First-principles data

Q: What does r2SCAN+rVV10 give for monolayer PtSSe on monolayer HfS2, Se-Pt-S from the bottom, in AbC BcA stacking (registry given bottom first, anions in caps, strained to a shared lattice constant a) (remark: not checked against measurements)?
A: The valence band maximum with respect to the top-side vacuum level, at 0.41 of the Γ→K distance is -6.666 eV, the layer-projected weight of the valence band maximum (VBM) on layer 1 from the bottom is 1 %, the layer-projected weight of the valence band maximum (VBM) on layer 2 from the bottom is 99 %, the conduction band edge at M with respect to the vacuum level above the slab is -5.838 eV, the contribution of layer 1 from the bottom to the conduction band minimum is 99 % and the contribution of layer 2 from the bottom to the conduction band minimum is 1 %.

Task: estimate the optB86b-vdW result for a bilayer of BiTeI (Te-Bi-I from the bottom) on BiTeI (I-Bi-Te from the bottom) in AcB AcB stacking (bottom-up stacking notation, uppercase anions) (remark: not checked against measurements).
Answer: E_VBM − E_vac (top side) -5.562 eV and conduction band edge with respect to the vacuum level above the slab -4.511 eV

Task: estimate the r2SCAN+rVV10 result for a bilayer of GaSe-type GaInS2 (S-Ga-In-S from the bottom) in AbbA CaaC stacking (sites lettered from the bottom, anions in capitals) (remark: not checked against measurements).
Answer: valence band maximum with respect to the top-side vacuum level, at 0.21 of the Γ→K distance -6.671 eV, layer-projected weight of the valence band maximum (VBM) on layer 1 from the bottom 24 %, layer-projected weight of the valence band maximum (VBM) on layer 2 from the bottom 76 %, CBM energy at the Γ point referenced to the top-surface vacuum level -4.809 eV, contribution of layer 1 from the bottom to the conduction band minimum 85 % and contribution of layer 2 from the bottom to the conduction band minimum 15 %

Q: What does HSE06 on r2SCAN+rVV10 geometries give for an antiparallel bilayer of GaSe-type AlSe on SnS2 in AbC AccA stacking (sites lettered from the bottom, anions in capitals, strained to a common lattice) (remark: not checked against measurements)?
A: The valence band maximum with respect to the top-side vacuum level, at 0.33 of the Γ→K distance is -6.350 eV, the layer-projected weight of the valence band maximum (VBM) on layer 1 from the bottom is 6 %, the layer-projected weight of the valence band maximum (VBM) on layer 2 from the bottom is 94 %, the conduction band edge at M with respect to the vacuum level above the slab is -4.951 eV, the contribution of layer 1 from the bottom to the conduction band minimum is 98 % and the contribution of layer 2 from the bottom to the conduction band minimum is 2 %.

Task: estimate the rev-vdW-DF2 result for a bilayer of GaSe-type GaInS2 (S-Ga-In-S from the bottom) on HfSe2 in AbC AbbA stacking (registry given bottom first, anions in caps, strained to a shared lattice constant a) (remark: not checked against measurements).
Answer: E_VBM − E_vac (top side) -6.018 eV and conduction band edge with respect to the vacuum level above the slab -5.534 eV

Q: What does DFT (LDA) give for AcBbA BcCaB-stacked bilayer In2S3 (α-In2Se3 structure) with the tetrahedral sides facing each other (P = 8 GPa along the layer normal, ABC notation starting at the bottom, uppercase for anion sites) (remark: not checked against measurements; a layer's own planes slip at some shifts, so it may keep its form only by symmetry)?
A: The E_VBM − E_vac (top side) is -7.233 eV and the conduction band edge with respect to the vacuum level above the slab is -6.227 eV.

Task: estimate the HSE06 on r2SCAN+rVV10 geometries result for a 6-layer stack of MoS2 in AbA CaC BcB CaC AbA BcB stacking (sites lettered from the bottom, anions in capitals) (remark: not checked against measurements).
Answer: VBM at Γ relative to the vacuum level above -5.831 eV, layer-projected weight of the valence band maximum (VBM) on layer 1 from the bottom 2 %, layer-projected weight of the valence band maximum (VBM) on layer 2 from the bottom 8 %, layer-projected weight of the valence band maximum (VBM) on layer 3 from the bottom 16 %, layer-projected weight of the valence band maximum (VBM) on layer 4 from the bottom 30 % and layer-projected weight of the valence band maximum (VBM) on layer 5 from the bottom 34 %

Task: estimate the r2SCAN+rVV10 result for an α-In2Se3-type monolayer of In2SeTe2 (Te-In-Se-In-Te from the bottom) (relaxed from a polar start, fourfold metal below and sixfold above) (remark: not checked against measurements).
Answer: VBM at Γ relative to the vacuum level above -5.885 eV and conduction band edge at M with respect to the vacuum level above the slab -4.648 eV